Calculated properties

When cleavage along the (01-12) plane of TaN (P-6m2) (WC structure, interlayer spacing of 0.42 Å at the cleavage plane before separation, one face N-terminated and the other Ta-terminated) is calculated with DFT (r2SCAN) (remark: r2SCAN probably overstates the clean faces' magnetism), the traction at a rigid opening displacement of 1.05 Å is 46.7 GPa, the traction at a rigid opening displacement of 1.4 Å is 24.4 GPa, the traction at a rigid opening displacement of 1.9 Å is 10.7 GPa, the traction at a rigid opening displacement of 2.6 Å is 4.32 GPa and the traction at a rigid opening displacement of 3.6 Å is 1.15 GPa. When a surface Ir atom (bonded to H and 9 Ir; level with the adsorbate-free surface's top heavy atom; one of 2 alike) beside reacted SiH2(NHtBu)2 (split into C8H20N2Si (on Ir) and 2 × H (on Ir)) on bare Ir(111) (coverage 0.63 per nm²) is calculated with r2SCAN+rVV10 (remark: other products may be lower), the Ir–H bond length is 1.88 Å, the Ir-Ir bond length (min) is 2.67 Å and the length of the longest iridium–iridium bond is 2.76 Å. We ran rev-vdW-DF2 on the band of the skeletal bend at N bonded to two C and two Ru (mixed with the antisymmetric Ru-N stretch of N bonded to two C and two Ru; skeletal bend at Ru bonded to N and 9 Ru; the lower in wavenumber of 2 such; one mode per cell) at the reacting site after the step Ti(NMe2)4 → Ti(NMe2)3* + NMe2* on bare ruthenium (0001) substrate (cell area 1.0 nm²) (remark: such values missed their lab check in r2SCAN+rVV10; the product may have lower forms) and found that its harmonic vibrational wavenumber ν̃ is 399 cm^-1. When the band of the Mo-F stretch of F bonded to Mo and W (4 modes per cell) at the reacting site after the step WF6 → WF5* + F* on bare molybdenum (110) substrate (cell area 1.1 nm²) is calculated with DFT (PBEsol) (remark: such values missed their lab check in r2SCAN+rVV10; the product may have lower forms), the intensity-weighted average harmonic wavenumber is 347 cm^-1. We ran r2SCAN+rVV10 on the etch step (*Si)SiI3 + I2(g) → *SiI + SiI4(g) (I2 breaking the last Si-Si back bond; once the site has reacted with 2 HI) on H/Si(111) at a coverage of one H on every top-layer Si atom (1.15 nm² surface cell) (remark: this method missed its lab check on barriers; a higher saddle may lie on the way; a lower path may exist; other bonds change too; the etchant has already bound at the start; the saddle may be that of another motion) and found that its activation barrier from an intermediate is 1.62 eV and its transition-state energy relative to the separated reactants is 0.68 eV. We ran DFT (r2SCAN) on an O atom (bonded to 1 In and 2 Ga; 2.73 Å from the defect) at interstitial H (charge -1; as H on metal; nearest metals Ga at 1.6 Å, In at 2.1 Å, Ga at 2.8 Å, Ga at 2.8 Å and Ga at 2.8 Å) in amorphous ternary oxide containing indium and gallium in a mole ratio of 1 to 2 (remark: not checked against measurements; a learned potential made the glass; usually not the lowest form at this charge; without the cell's charged background, about 0.2 eV higher per unit of positive charge; with the core hole its sign may differ) and found that its initial-state O 1s core-level binding energy shift relative to the O average in the defect-free film is 0.37 eV and its initial-state O 1s core-level binding energy shift relative to the same atom in the defect-free structure is 0.03 eV. We ran DFT (PBEsol) on Sb at the Mo(110)/TiN(001) coincidence interface (area per solute 0.84 nm², supercell with 12:10 surface cells, rotation angle 26.2°, in-plane strains in TiN of -1.9% and -4.1%) (remark: not checked against measurements; an idealized interface, with no sites tried inside the TiN) and found that its segregation energy at the most stable site, relative to a substitutional site in bulk Mo (negative = favorable segregation) is -0.84 eV. When C on Ga's site with added H near the interface of Al2O3 on GaN(0001) (3.3 Å into the GaN from interface 1, the Ga face, (0001), of GaN against Al2O3) is calculated with hybrid DFT (HSE06) (remark: one site in one model; the passivant doesn't stay bonded at the defect; this method missed its lab check), the isotropic hyperfine constant a_iso for C-13 on the atom carrying the most spin, charge state +3 is 142.9 MHz. When the V_Ta–S complex in TaSi2 (P6222) is calculated with r2SCAN+rVV10 on rescaled r2SCAN geometries (remark: not checked against measurements), the log10 of the vacancy-to-host-atom ratio at which half of the sulfur is trapped at 100 °C is -53.4, the log10 of the vacancy-to-host-atom ratio at which half of the sulfur is trapped at 400 °C is -29.9 and the log10 of the vacancy-to-host-atom ratio at which half of the sulfur is trapped at 800 °C is -18.9. When Sc on the Zr site adjacent to Nb on the Zr site (Sc_{Zr}–Nb_{Zr}) in baddeleyite (ZrO2) (charge -1, spin 1/2, about C1 symmetry, nucleus: Zr with 7 O at 2.06 to 2.27 Å, 3.32 Å from the atom with the most spin) is calculated with DD-PBE0 on HSE06 geometries (remark: not checked against measurements), the quadrupolar coupling constant of ⁹¹Zr is -22.0 MHz. When Al(N(CH3)2)3 adsorbed on Al-terminated θ-CuAl2(001) precovered with 2.2 hfac per nm² (1.83 nm² cell, hfac: hexafluoroacetylacetonate) is calculated with RPBE//rev-vdW-DF2 (remark: the same calculation in rev-vdW-DF2 missed its lab check on clean surfaces; the surface itself rearranges; the layer rearranges into a higher form than its reference, and a lower one may exist; the layer has a lower arrangement that the search missed; the search may have missed a lower arrangement of the layer; it binds differently on the clean surface), the ΔΔE_ads vs. clean surface (positive = weaker binding) is 2.70 eV. When the etch step (*O)SiCl3 + HF(g) → *OH + SiCl3F(g) (HF breaking the last Si-O back bond; once the site has reacted with 2 HCl) on α-cristobalite SiO2(101) with a surface chlorine density of 4.9 nm⁻² (1.63 nm² surface cell) is calculated with HSE06-D3(BJ)//r2SCAN+rVV10 with a CCSD(T) cluster correction (remark: r2SCAN+rVV10 missed its lab check on barriers), the activation energy from the adsorbed state is 0.99 eV, the transition-state energy relative to the separated reactants is 0.78 eV, the reverse activation barrier with respect to the adsorbed final state is 1.12 eV and the effective activation energy Ea,eff (largest rise from any state to any subsequent state, desorption included) is 0.99 eV.